formula & space group & case & theory & remark & result \\
\hline
reaction Ni(acac)2* → Ni(CH3C(O)CC(CH3)O)(acac)* + H* on Al/Ni-terminated NiAl(110) precovered with 4.9 C2H5 per nm² & - & 1.64 nm² cell, acac: acetylacetonate & RPBE//rev-vdW-DF2 & the reactant is unbound in this method, so this means little & transition-state energy relative to the adsorbed reactant 4.39 eV \\
β-silicon carbide & - & vacancy–H complex (V$_\text{C}$–H$_\text{i}$), 3C polytype, charge +3, nearly C3v symmetry, atom: the defect's H, with 2 Si as neighbours & r2SCAN & the H fills the vacancy & Einstein frequency along the stiffest axis (all other atoms fixed) 850 cm-1; Einstein-oscillator wavenumber ν̃_E for one atom vibrating along its second-stiffest axis in an otherwise rigid lattice 672 cm-1; lowest principal Einstein frequency of the atom with the rest of the lattice held fixed 623 cm-1 \\
ordered Hf$_{0.5}$Zr$_{0.5}$O$_{2}$ & Pc & Mg–Sr complex (Mg$_\text{Hf}$–Sr$_\text{Hf}$), polar orthorhombic phase, Hf and Zr in alternate (001) planes, charge -1, spin 1/2, about C1 symmetry, nucleus: O with 2 Zr at 2.11 to 2.22 Å, 1 Hf at 2.18 Å, 1 Mg at 2.24 Å and 1 O at 2.40 Å, 3.14 Å from the atom with the most spin & HSE06 & this charge is never the stable one & ¹⁷O HFC principal value A$_{ii}$ (lowest in magnitude) -5.64 MHz; ¹⁷O HFC principal value A$_{ii}$ (second largest in magnitude) -5.79 MHz; principal component of A(¹⁷O) with the largest absolute value -39.9 MHz; core-polarisation term of the isotropic ¹⁷O HFCC 9.40 MHz \\
non-crystalline Ga-Zn oxide of metal composition Ga:Zn = 5:1 & - & O atom (neighbours Ga at 1.86 Å (which has 4 O), Ga at 1.89 Å (3 O), Ga at 2.15 Å (5 O); 3.18 Å from the defect) at an O vacancy holding one H (charge -1; as H on metal; the missing O was bonded to 3 Ga and 1 Zn; nearest metals Ga at 1.6 Å, Ga at 1.7 Å, Ga at 2.3 Å, Zn at 2.6 Å and Ga at 3.4 Å) & r2SCAN & such values missed their lab check; a learned potential made the glass; metals trap two of the electrons & ¹⁷O C_Q 4.10 MHz; asymmetry parameter of the nuclear quadrupole interaction 0.84 \\
cubic ordered ZnSe$_{0.25}$S$_{0.75}$ & P-43m & Ru-on-Zn substitution (Ru$_\text{Zn}$), an ordered alloy & DD-RSH-CAM & - & emission bandwidth at room temperature for hole capture by a center of charge -1 0.27 eV \\
V_O–H pair near the orthorhombic Hf$_{0.5}$Zr$_{0.5}$O$_{2}$(100)/amorphous SiO$_{2}$ heterointerface & - & 1.8 Å into the orthorhombic Hf0.5Zr0.5O2 from interface 1 & r2SCAN & one site in one model; the passivant doesn't stay bonded at the defect; a nearby site is lower; a lower state of another sort isn't counted; includes a wider rearrangement of the stack; its depth differs with its charge; the same calculation in HSE06 missed its lab check & (+3/+1) charge transition level above the VBM of orthorhombic Hf$_{0.5}$Zr$_{0.5}$O$_{2}$ 2.67 eV \\
aqueous-phase Si–O bond breaking by H$_{3}$PO$_{4}$ in the Si(OH)$_{3}$-OC$_{2}$H$_{5}$ cluster modelling deposited SiO$_{2}$ & - & 3 further explicit waters, etchant at 1 mol/L, associative path & r2SCAN-D4/SMD//B3LYP-D4 & this method missed its lab check; the change with temperature is unreliable & log10 of the reaction rate per bond in 1/s from the Eyring equation at 80 °C with 1 M etchant 3.5; log10 of the reaction rate per bond in 1/s from the Eyring equation at 160 °C with 1 M etchant 3.1 \\
initially clean Ge(100)-p(2×2) (asymmetric dimers) with 4.7 F/nm² added & - & recoil ejection of F from the surface, kick along the outward normal to the F atom, which has 1 F-Ge bond to the surface and is outermost, 1.28 nm² cell at 0 K & HSE06 on r2SCAN geometries & the same calculation in r2SCAN missed its lab check on differences between elements' cohesive energies & ΔE for removal of neutral F to infinity (all atoms frozen) 4.56 eV \\
O-deficient site (V_O) with 2 F added, close to the monoclinic HfO$_{2}$(001)/a-SiO$_{2}$ interface & - & 2.5 Å into the monoclinic HfO2 from interface 1 & HSE06 & one site in one model; involves a charge at which the stack's own anions bond to each other; this method missed its lab check & CTL (+2/+1) relative to the m-HfO$_{2}$ VBM 0.92 eV \\
NH$_{2}$/H-terminated GaN(10-10) (one NH$_{2}$ on each surface Ga, one H on each surface N) & - & gain peak (mostly the scissor of NH2 bonded to Ga) in the infrared difference spectrum (after less before, reacting groups only, field normal to the surface, 20 cm-1 line width) of the step N-H* + HfCl4 → N-HfCl3* + HCl, 1.0 nm² cell & r2SCAN+rVV10 & not checked against measurements; the product may have lower forms & gain in integrated IR intensity per cell, taken as that of one line of matching height 3.8 km/mol \\
cubic ruthenium monosilicide & Pm-3m & Sc solute, rich limits set by the pure elements or spontaneous vacancies, ignoring other compounds & RPBE on r2SCAN geometries & the same calculation in r2SCAN missed its lab check; may not be converged with the cell's size; this route is in doubt & Ru-rich equilibrium activation enthalpy of diffusion via V_Ru, with its most stable site as the zero of energy 6.36 eV; Si-rich equilibrium activation enthalpy of diffusion via V_Ru, with its most stable site as the zero of energy 4.95 eV \\
the reaction Rh(acac)(cod)* → Rh(acac)* + cod* on Rh(111) precovered with 1.3 acac per nm² & - & 1.57 nm² cell, acac: acetylacetonate, cod: 1,5-cyclooctadiene & RPBE//rev-vdW-DF2 & the clean surface's value is doubtful; it binds differently on the clean surface & transition-state energy relative to that on the clean surface, both referenced to the gas phase 1.08 eV \\